DFT results

Cu (space group Fm-3m), Ta-Cl pair (Ta on Cu's site and Cl on Cu's site), 108-site supercell | DFT-r2SCAN (remark: this method missed its lab check on indium's pairs in Cu and Ag; the interaction reaches far, so further shells and periodic images may matter) | binding energy (of the most stable configuration found, positive if they attract) 0.105 eV